DFT results

Crystal & Space group & System & Theory & ¹³C hyperfine tensor eigenvalue with the smallest absolute value [MHz] & ¹³C hyperfine principal value A$_2$ (intermediate in magnitude) [MHz] & ¹³C hyperfine tensor eigenvalue with the largest absolute value [MHz] & Core polarisation term of the ¹³C isotropic HFCC [MHz] \\
\hline
4H-silicon carbide & P6$_3$mc & F at the C position neighboring a Si-on-C antisite, 4H polytype, charge 0, spin 1/2, on the quasi-cubic site of C and the quasi-cubic site of C, about C1 symmetry, nucleus: C with 4 Si at 1.86 to 1.91 Å, 1.86 Å from the atom with the most spin & HSE06 & 36.9 & 38.5 & 51.0 & -3.03 \\
diamond (carbon) & - & substitutional Al impurity neighboring a substitutional Mg impurity, charge 0, spin 1/2, about Cs symmetry, nucleus: C with 3 C at 1.48 to 1.63 Å, 1 Mg at 1.83 Å and 1 Al at 2.23 Å, 3.02 Å from the atom with the most spin, mean of 2 alike & HSE06 & 10.9 & 11.4 & 35.4 & -9.27 \\